{"compound": "galena (PbS)", "space_group": "Fm-3m", "system": "W on Pb's site", "method": "HSE06", "distance from the W atom to its nearest neighbour, S (charge +4) [Å]": 2.38, "displacement of the W atom from the lattice site (charge +4) [Å]": 0.01, "distance from the W atom to its nearest neighbour, S (charge +3) [Å]": 2.44, "displacement of the W atom from the lattice site (charge +3) [Å]": 0.00, "distance from the W atom to its nearest neighbour, S (charge +2) [Å]": 2.48, "displacement of the W atom from the lattice site (charge +2) [Å]": 0.04}